| crystal | system | theory | highest occupied level of the slab relative to the vacuum level before reaction [eV] | lowest unoccupied level of the slab relative to the vacuum level before reaction [eV] | highest occupied orbital energy ε_HOMO of the slab relative to E_vac (post-step, any volatile product removed) [eV] | E_LUMO of the reacted slab (E_vac = 0, any gas product removed) [eV] |
|---|---|---|---|---|---|---|
| hydroxylated wurtzite ZnO(10-10), with 3.0 terminal OH, 3.0 bridging OH and 3.0 H2O per nm² | etch step *Zn + *OH + HI(g) → *Zn-I + H2O(g) (HI turning OH into H2O), computational cell spanning 1.34 nm² in the surface plane | r²SCAN+rVV10 | -5.85 | -4.08 | -6.21 | -4.42 |